DFT results

Task: estimate the RPBE result for the coincidence interface of RuAl(110) with Al-terminated α-Al2O3(0001) (matched at 8:5 surface cells, rotated by 0°, Al2O3 strained by 2.3% and 0.3%) (remark: not checked against measurements; an idealized interface; a lower structure may exist; the conductor's atoms have changed the termination; the interface was relaxed in a higher electronic state; its electronic or magnetic state is unsure).
Answer: cleavage work within the RuAl film or substrate, leaving its interfacial layer attached 3.67 J m-2